DFT results

wurtzite-phase Al₀.₆₇Sc₀.₃₃N (0001) layer between two grounded Ru (0001) contacts, 8 cation planes thick, ordered alloy with zigzag chains of the rarer cation, hcp Ru strained to fit the film, abrupt single-domain model, with 1/3 N added for each outermost cation at its top interface, polarized away from the top interface by r²SCAN+rVV10 (remark: the same calculation in HSE06 missed its lab check) => electron barrier height for polarization directed away from the interface 2.00 eV, n-type Schottky barrier with polarisation pointing towards the interface 1.70 eV, p-type SBH (polarization away from the interface) 1.24 eV, p-type SBH (polarization into the interface) 1.54 eV
a-HfO₂-coated a-In₂O₃, In atom (bonded to 4 O at 2.02 to 2.34 Å and 1 N at 2.17 Å; bonded to the added N; 2.2 Å into the amorphous In2O3 from the interface) at an O vacancy with 2 N in place of 2 O beside it (charge +3; spin moment 1 μB; 1.0 Å into the amorphous In2O3 from the interface) in a stack by HSE06 ΔSCF (remark: atoms' shifts narrowly missed their lab check; one small model of the interface; the mean of any spin-split line; includes a wider rearrangement of the stack; an unsure alignment; atoms move off their sites; the defect has rebonded away from its first site) => In 3d CLS vs. mean BE inside defect-free a-In₂O₃ 0.23 eV
monoclinic HfO₂, Ba-Zr pair (BaHf–ZrHf), charge -1, spin 1/2, about C1 symmetry, nucleus: Zr with 7 O at 1.93 to 2.28 Å, part of the defect, 4.68 Å from the atom with the most spin by r²SCAN on HSE06 geometries (remark: this charge is never the stable one; the isotropic part is numerically unsure by about 3 MHz; the isotropic part lacks core polarization; in a test radical the isotropic part was over 25% off the all-electron value) => ⁹¹Zr isotropic hyperfine coupling constant 0.16 MHz
amorphous In-Ga-Zn oxide (In:Ga:Zn = 1:4:1), O atom (neighbours Ga at 1.88 Å (which has 4 O), Zn at 1.95 Å (3 O), In at 2.16 Å (5 O); 2.08 Å from the defect) at an O vacancy holding one H (charge -1; as H on metal; the missing O was bonded to 1 In, 1 Ga and 1 Zn; nearest metals Ga at 1.7 Å, In at 2.0 Å, Zn at 2.2 Å, Ga at 3.2 Å and Ga at 3.7 Å) by HSE06 on r²SCAN geometries (remark: such values missed their lab check; a learned potential made the glass; metals trap two of the electrons, and in HSE06 such forms are almost never as stable as charge +1) => NQCC C_Q for ¹⁷O 4.90 MHz, EFG asymmetry parameter η 0.27